| formula | space group | case | method | remark | result |
|---|---|---|---|---|---|
| gaseous PbCl3 | - | name: lead trichloride | ωB97X-D3(BJ) | - | centre-to-ligand Pb–Cl distance 2.418 Å; smallest Cl–Pb–Cl valence angle 108 degrees; widest angle at lead between two Pb–Cl bonds 109 degrees |
| Ge | No. 227 | Ge vacancy at the 90° Shockley partial dislocation, Burgers vector 1/6⟨112⟩, line along ⟨110⟩, glide plane (111), core structure: glide set, with the double-period reconstruction, one defect per 16.1 Å of line | HSE06 on r²SCAN geometries | not checked against measurements; an electronic state is unsure | (-2/-3) transition level above the bulk valence band maximum for the defect in bulk material 0.56 eV |
| hydroxyl-covered (0001) face of alpha-Al$_2$O$_3$ with 15.3 bridged OH groups/nm² | - | band of the O-H stretch of OH bonded to Hf (one mode per cell) at the reacting site after the step O-HfCl3* + H2O → O-HfCl2(OH)* + HCl (earlier: HfCl4 binds at O-H and loses Cl as HCl), slab model with a cell area of 1.4 nm² | r²SCAN+rVV10 | the product may have lower forms | avg. bond length (stretching bonds) 0.960 Å; longitudinal Cartesian force constant between the bonded atoms 50.9 eV/Å² |
| the reaction Mo((CH3)3CNH)(NH)* → Mo((CH3)3CNH)N* + H* on Mo/N-terminated β-Mo2N(001) | - | - | rev-vdW-DF2 | this method puts whole depositions too far uphill | ΔE$_r$ (each adsorbed species calculated separately) 0.20 eV |
| IrSn$_4$ | No. 142 | cell and coordinates from the r²SCAN meta-GGA | r²SCAN + Boltzmann transport with a constant mean free path | this method missed its lab check; the bands' parts of the mean Hall coefficient nearly cancel, so unequal scattering could change even its sign | weak-field ordinary Hall coefficient at 295 K with the magnetic field along the a axis 2.84 ×10⁻¹⁰ m³/C; low-field ordinary Hall coeff. (295 K, B ∥ c, n-type negative) 3.04 ×10⁻¹⁰ m³/C; ordinary Hall effect (OHE) coefficient averaged over orientations at 295 K (weak field, negative for electrons) 2.91 ×10⁻¹⁰ m³/C |
| monoclinic HfO$_2$ | - | P dopant on a Hf site, charge -1, C1 symmetry, local vibrational mode: the only one | DFT (r2SCAN) | may lie within the host's longitudinal optical band | fraction of the mode's kinetic energy on one O atom 1.65 Å from the defect P atom 0.33; fraction of the mode's kinetic energy on one O atom 1.66 Å from the defect P atom 0.32; kinetic energy distribution (KED) fraction for the P atom in the defect 0.14; fraction of the mode's kinetic energy on one O atom 1.69 Å from the defect P atom 0.08 |
| vacancy-compensated Ca-doped Pca2₁ ZrO$_2$, Ca on 6.25% of cation sites and vacancies on 3.12% of O sites | - | fully relaxed Zr$_{30}$Ca$_2$O$_{62}$ supercell, one special quasi-random structure | DFT (PBEsol) | the polar phase is strongly distorted | mean static relative permittivity at constant strain 32.8; static dielectric constant for E ∥ a (long axis), clamped cell 24.5; b-axis static k value at fixed strain 31.9; clamped static relative permittivity along the polar axis c 42.1 |
| elementary step CH$_3$CH(CH$_3$)NCCHNC(CH$_3$)CH$_3$* → CH$_3$CH(CH$_3$)NCCH* + CH$_3$C(CH$_3$)N* on CoSi(100) with mixed Co/Si termination | - | - | rev-vdW-DF2 | this method missed its lab check; the barrier may be too low, as DFT didn't follow the whole path | energy barrier for the surface reaction from the adsorbed initial state 1.46 eV; E$_{TS}$ relative to the gas-phase reactant -2.17 eV |